Q: What does PBE give for orthorhombic Ag$_3$In$_3$Au$_2$ intermetallic [Pmm2, no. 25] (P = 4 GPa)?
A: The near-Fermi-level density of states (DOS, window half-width ≈ 0.2 eV) is 0.291 states/eV per atom.

Task: estimate the r2SCAN+rVV10 result for trigonal GaIn$_7$GeSe$_7$ [P3m1, no. 156].
Answer: near-Fermi-level density of states (DOS, window half-width ≈ 0.4 eV) 0.135 states/eV per atom